First-principles data

Formula	Space group	Method	Result
PdY2Sb2	P6_3mc, No. 186	r2SCAN+rVV10	solar absorptivity of the opaque material 53 %; light transmittance τv of a 10 nm layer 29 %; spectral width of the hyperbolic regime 0.00 eV; absorptive part ε2 of the interband dielectric function averaged from 800 to 2500 nm 13
CrSrN3	Cmcm, No. 63	DFT-r2SCAN	solar absorptivity of the opaque material 55 %; light transmittance τv of a 10 nm layer 33 %; spectral width of the hyperbolic regime 0.00 eV; absorptive part ε2 of the interband dielectric function averaged from 800 to 2500 nm 16
PaHBr2	P6_3/mmc, No. 194	r2SCAN+rVV10	solar absorptivity of the opaque material 76 %; light transmittance τv of a 10 nm layer 92 %; spectral width of the hyperbolic regime 0.07 eV; absorptive part ε2 of the interband dielectric function averaged from 800 to 2500 nm 8.6
Ge2SbO6	C2/c, No. 15	DFT-r2SCAN	solar absorptivity of the opaque material 85 %; light transmittance τv of a 10 nm layer 97 %; spectral width of the hyperbolic regime 0.58 eV; absorptive part ε2 of the interband dielectric function averaged from 800 to 2500 nm 1.9
RhLaAs2	R-3m, No. 166	DFT-r2SCAN	solar absorptivity of the opaque material 49 %; light transmittance τv of a 10 nm layer 26 %; spectral width of the hyperbolic regime 0.00 eV; absorptive part ε2 of the interband dielectric function averaged from 800 to 2500 nm 31
Sr5Pb3	I4/mcm	DFT-r2SCAN	solar absorptivity of the opaque material 53 %; light transmittance τv of a 10 nm layer 20 %; spectral width of the hyperbolic regime 0.00 eV; absorptive part ε2 of the interband dielectric function averaged from 800 to 2500 nm 9.1
ordered HgTe0.5Se0.5	R3m, No. 160	r2SCAN+rVV10	solar absorptivity of the opaque material 66 %; light transmittance τv of a 10 nm layer 40 %; spectral width of the hyperbolic regime 0.00 eV; absorptive part ε2 of the interband dielectric function averaged from 800 to 2500 nm 4.3
CuSbTe	C2/m	r2SCAN+rVV10	solar absorptivity of the opaque material 58 %; light transmittance τv of a 10 nm layer 23 %; spectral width of the hyperbolic regime 0.00 eV; absorptive part ε2 of the interband dielectric function averaged from 800 to 2500 nm 4.7
SbSe	C2/m, No. 12	r2SCAN+rVV10	solar absorptivity of the opaque material 57 %; light transmittance τv of a 10 nm layer 29 %; spectral width of the hyperbolic regime 0.00 eV; absorptive part ε2 of the interband dielectric function averaged from 800 to 2500 nm 13
GaCuSc4O	Cmcm, No. 63	DFT-r2SCAN	solar absorptivity of the opaque material 46 %; light transmittance τv of a 10 nm layer 24 %; spectral width of the hyperbolic regime 0.00 eV; absorptive part ε2 of the interband dielectric function averaged from 800 to 2500 nm 28
Ba2Cu2SbAs	P-6m2	r2SCAN+rVV10	solar absorptivity of the opaque material 62 %; light transmittance τv of a 10 nm layer 31 %; spectral width of the hyperbolic regime 0.00 eV; absorptive part ε2 of the interband dielectric function averaged from 800 to 2500 nm 2.2
sylvanite AuAgTe4	-	r2SCAN+rVV10	solar absorptivity of the opaque material 45 %; light transmittance τv of a 10 nm layer 19 %; spectral width of the hyperbolic regime 0.00 eV; absorptive part ε2 of the interband dielectric function averaged from 800 to 2500 nm 26
Al2Ba3Si3	Cmcm, No. 63	DFT-r2SCAN	solar absorptivity of the opaque material 53 %; light transmittance τv of a 10 nm layer 24 %; spectral width of the hyperbolic regime 0.00 eV; absorptive part ε2 of the interband dielectric function averaged from 800 to 2500 nm 13
VCoCuAl	F-43m	DFT-r2SCAN	solar absorptivity of the opaque material 44 %; light transmittance τv of a 10 nm layer 24 %; absorptive part ε2 of the interband dielectric function averaged from 800 to 2500 nm 45
VNdGe3	P6_3/mmc, No. 194	DFT-r2SCAN	solar absorptivity of the opaque material 45 %; light transmittance τv of a 10 nm layer 13 %; spectral width of the hyperbolic regime 0.00 eV; absorptive part ε2 of the interband dielectric function averaged from 800 to 2500 nm 19
Bi3Te2Se	P-3m1	r2SCAN+rVV10	solar absorptivity of the opaque material 41 %; light transmittance τv of a 10 nm layer 9 %; spectral width of the hyperbolic regime 0.00 eV; absorptive part ε2 of the interband dielectric function averaged from 800 to 2500 nm 22